Simulation summary

MgGa5 (C2/m), (110) surface, 11.0 Å film by r2SCAN → workfunction 4.31 eV
tetragonal K2CsOCl (P4/mbm) by r2SCAN → mean atomic volume 29.9 Å3/atom
tetragonal InAu2Ni (I4/mmm), (100) facet, 6.1 Å film by PBEsol → workfunction 4.84 eV
monoclinic SnMn2S6 (C2/m) by v2-sregTM (remark: doubtful: the gap is so narrow that the bands may be inverted) → effective mass of electrons 0.87 m_e